Calculated properties

DFT-PBEsol predicts that rutile TiO2 with 1 Ti replaced by Ge in a supercell of 8 formula units (single-domain pseudomorphic (101) film on SnO2, P1 symmetry, referred to the ideal rutile axes, at constant strain and 0 K) (remark: the same calculation in r2SCAN+rVV10 missed its lab check; the cell is polar, so this may be a frozen ferroelectric's response; r2SCAN+rVV10 missed a lab check of how strain shifts anatase's soft mode; undoped rutile TiO2 comes out much too soft) has a polarization induced by 1 MV/cm (normal to the film, in the softer sense) of 5.95 μC/cm² and an energy density stored at 1 MV/cm (normal to the film, in the softer sense) of 2.99 J/cm³.

r²SCAN+rVV10 gives 2-atom Al cluster on the Ta(110) surface (energetically best arrangement flat on the substrate) a shortest Al-Al distance within the cluster of 2.68 Å, a shortest distance to a surface Ta atom of 2.63 Å, a net Bader charge on the cluster of 0.23 e, a net Hirshfeld spin moment on the cluster of 0.0 μB and an adhesion energy against the free cluster frozen in this shape (positive if bound) of 6.65 eV.

PBE0-D3(BJ)//ωB97X-D3(BJ) gives the gas-phase dissociation nPr → C2H4 + CH3 (parent molecule: propyl radical) (remark: not checked against measurements) a bond dissociation energy at 0 K of 1.18 eV.

a collision-limit estimate on ωB97M-V//PBE0-D3(BJ) predicts that the gas-phase reaction GeMeF3 → GeF3 + Me (remark: not checked against measurements) has a log10 of an upper bound on the high-pressure rate constant in s⁻¹ (200 °C) of -21.1, a log10 of an upper bound on the high-pressure rate constant in s⁻¹ (300 °C) of -14.2 and a log10 of an upper bound on the high-pressure rate constant in s⁻¹ (400 °C) of -9.3.

PBEsol at r²SCAN's lattice gives Si on Y's site in cubic Y2O3 (space group Ia-3) (charge -1, C1 symmetry, local vibrational mode: the highest of 3) (remark: its lab check passed, but had no case like this) a harmonic wavenumber of 723 cm-1.

hybrid DFT (HSE06) predicts that boron interstitial migration in β-Ga2O3 (space group C2/m) (path: the lowest for long-range travel along one line, charge +3) (remark: a rival form or path lies close; not checked against measurements) has a migration volume (positive if pressure raises the barrier) of 0.6 Å³, a slope of the migration barrier with tensile biaxial strain in the (001) plane of -95 meV/% and a slope of the migration barrier with tensile strain under uniaxial stress along [100] of -57 meV/%.

ωB97M-V//ωB97X-D3(BJ) gives the gas-phase ion-pair dissociation e⁻ + ZrF2Cl → ZrFCl⁺ + F⁻ + e⁻ (remark: not checked against measurements) a thermochemical threshold energy at 0 K of 10.72 eV.

hybrid DFT (HSE06) gives amorphous InGaZnO4 containing one interstitial H2 molecule (remark: a learned potential made the glass; not checked against measurements) a standard deviation over sites beside voids of the lowest single-hop barrier (charge 0, from H2 to one H on metal and a hydroxyl) of 0.14 eV and a standard deviation over sites beside voids of the lowest single-hop barrier (charge 0, H2 moves to another place) of 0.53 eV.

ωB97X-D3(BJ) gives gaseous W(CO)5(NCMe) (name: (acetonitrile)pentacarbonyltungsten) a largest C-W-N angle of 180 degrees.

DFT (r2SCAN) gives InGaZnO4:Si (R3m, 11.1% substitution on the In site, [Si] = 1.4×10²¹ cm⁻³) (crystal with Ga and Zn in separate layers, periodic array of neutral dopants, at the undoped r2SCAN lattice, site symmetry m) (remark: not checked against measurements; the cell's shape limits the site symmetry) a mean nearest-neighbor distance of Si of 1.866 Å, a shortest nearest-neighbor distance of Si of 1.855 Å, a longest nearest-neighbor distance of Si of 1.891 Å, a displacement of Si from the lattice site of 0.02 Å and a mean nearest-neighbor distance of the replaced atom in the undoped host of 2.188 Å.

DFT (r2SCAN) gives ZnO:Ga (P6₃mc) with [Ga] = 8.8×10²⁰ cm⁻³ (2.08% of Zn sites) (periodically doped with neutral impurities, r2SCAN cell parameters from before doping, excluding SOC) (remark: the same calculation in HSE06 missed its lab check) an optical effective mass along c (undoped host with as many electrons in rigid bands) of 0.425 m_e and an optical effective mass perpendicular to c (undoped host with as many electrons in rigid bands) of 0.444 m_e.

B2GP-PLYP-D3(BJ)//ωB97X-D3(BJ) predicts that the gas-phase dissociative electron attachment e⁻ + GaH(OEt) → GaH⁻ + OEt (remark: not checked against measurements; a structure keeps a stray imaginary mode) has a thermochemical threshold energy at 0 K of 2.35 eV.

DD-r²SCAN gives N on O's site next to interstitial H in Cu2O (space group Pn-3m) (in its lowest form at each charge) (remark: not checked against measurements) a lowest principal value of the elastic dipole (positive if it expands the crystal) (charge 0) of -0.7 eV, a middle principal value of the elastic dipole (positive if it expands the crystal) (charge 0) of 1.0 eV and a highest principal value of the elastic dipole (positive if it expands the crystal) (charge 0) of 2.2 eV.

transition-state theory on r²SCAN+rVV10 predicts that the reaction C6H6N* + H* → aniline at a full inhibitor layer of aniline (bound by aniline + OH* → C6H6N* + H2O; 2.3 per nm²) on hydroxylated monoclinic ZrO2(-111) facet bearing 4.5 bridging OH groups per square nanometer (A = 1.33 nm² per cell) (remark: this method missed its lab check on layers' densities and losses) has a log10 of the net rate per site in s⁻¹, ignoring competing reactions (150 °C) of -1.3, a log10 of the net rate per site in s⁻¹, ignoring competing reactions (250 °C) of 2.4, a log10 of the net rate per site in s⁻¹, ignoring competing reactions (350 °C) of 4.8 and a log10 of the net rate per site in s⁻¹, ignoring competing reactions (450 °C) of 6.6.

HSE06 on r²SCAN geometries gives an O atom (bonded to 1 Ga and 3 Zn; 2.76 Å from the defect) at an O vacancy holding one H (charge -1; as H on metal; the missing O was bonded to 1 Ga and 3 Zn; nearest metals Zn at 1.5 Å, Zn at 1.6 Å, Zn at 1.8 Å, Zn at 2.0 Å and Zn at 3.3 Å) in amorphous Ga-Zn-O with Ga:Zn = 1:2 (remark: such values missed their lab check; a learned potential made the glass; metals trap two of the electrons, and in HSE06 such forms are almost never as stable as charge +1) a quadrupole coupling C_Q of ¹⁷O of -2.07 MHz.

hybrid DFT (HSE06) gives a carbon-on-nitrogen substitution (C_{N}) in sinoite (Si2N2O) (minimum-energy configuration at every charge state) (remark: the supercell may bias an open shell's anisotropy; not checked against measurements) a change in formation energy at a hydrostatic volume change of -1.5% (charge 0) of 65 meV, a change in formation energy at a hydrostatic volume change of +1.5% (charge 0) of -72 meV, a change in formation energy at -2% biaxial strain in the (001) plane (charge 0) of 77 meV, a change in formation energy at +2% biaxial strain in the (001) plane (charge 0) of -133 meV, a change in formation energy at -1% strain under uniaxial stress along [100] (charge 0) of 5 meV and a change in formation energy at +1% strain under uniaxial stress along [100] (charge 0) of -10 meV.

DFT (r2SCAN) predicts that a vacant scandium site (Va_{Sc}) in cubic Sc2O3 (space group Ia-3) (minimum-energy configuration at every charge state) (remark: not checked against measurements) has a relaxation volume (charge -3, Fermi level at the valence band top) of 9.7 Å³, a relaxation volume (charge -3, Fermi level at the conduction band bottom) of 5.8 Å³, a slope of the formation energy with tensile biaxial strain in the (001) plane (charge -3, Fermi level at the valence band top) of -122 meV/%, a slope of the formation energy with tensile strain under uniaxial stress along [110] (charge -3, Fermi level at the valence band top, minimum over orientations) of -80 meV/% and a slope of the formation energy with tensile strain under uniaxial stress along [110] (charge -3, Fermi level at the valence band top, maximum over orientations) of -13 meV/%.

DFT (r2SCAN) gives interstitial C in α-Al2O3 (space group R-3c) (net spin 0 μB at charge +4 and 1 μB at charge +3, in a metastable form at charge +3) (remark: the same atoms are lower as another defect; an unsure charge correction; one vibration describes it poorly; such barriers missed their lab check, and real ones can be far lower) a classical capture barrier from the configuration-coordinate curves (hole capture at charge +3) of 0.21 eV.

r²SCAN+rVV10//rev-vdW-DF2 predicts that the surface reaction CNH_ads → NH_ads + C_ads at the Co/Si-terminated (110) surface of CoSi2 (remark: the same calculation in rev-vdW-DF2 missed its lab check) has an activation barrier from the adsorbed reactant of 1.06 eV.

hybrid DFT (HSE06) predicts that an aluminum-on-silicon substitution (Al_{Si}) in 4H-SiC (space group P63mc) (minimum-energy configuration at every charge state) (remark: not checked against measurements) has a transition level above valence band (0/-1) of 0.23 eV, a pressure coefficient of the transition level's height above the valence band (0/-1) of 1 meV/GPa and a pressure coefficient of the transition level's depth below the conduction band (0/-1) of 1 meV/GPa. As measured, SiC (4H, P63mc) has a defect level above the valence band of 201 meV (for Al, acceptor, cubic Si site).

r²SCAN+rVV10//rev-vdW-DF2 predicts that Mo((CH3)3CN) adsorbed on Mo(110) precovered with 10.7 O per nm² (in-plane cell area 1.12 nm²) (remark: the same calculation in rev-vdW-DF2 missed its lab check on clean surfaces; the layer rearranges into a higher form than its reference, and a lower one may exist; a bond is so stretched that an adsorbate may be little more than its pieces; a ligand is bound by another atom than usual; the layer has a lower arrangement that the search missed) has a change in adsorption energy from the clean surface (positive if weaker) of 1.18 eV.

DFT-PBEsol predicts that a random distribution of nitrogen vacancies in TaN (space group P-6m2) (5.9 defects per 100 lattice sites, i.e. 12% of the N sublattice) has a density of 15.2 g/cm³ and a volume change from the perfect crystal with as many sites (uncertain by 0.5 points or more) of -0.3 %.

rev-vdW-DF2 on r²SCAN+rVV10 geometries gives one N2 molecule in organosilicate glass (SiCOH) with CH3/Si = 1 (Si22C22O33H66 model) (bottleneck geometry for a single cell: centre to nearest atom of the empty glass 1.94 Å, shortest guest–glass separation N···H 2.44 Å) (remark: not checked against measurements; the glass is a bond-switching model; what the saddle joins is unconfirmed; a lower path may be missing; the top is approximate, as no saddle converged) a barrier to permeation (highest point of the easiest path through the glass, relative to the free gas) of 0.27 eV and a barrier to diffusion (highest point of the easiest path through the glass, relative to the lowest site) of 0.47 eV.

CCSD(T)//ωB97X-D3(BJ) gives the SF2Cl + F channel of gas-phase SF3Cl dissociation (remark: not checked against measurements) a bond dissociation energy at 0 K of 3.76 eV.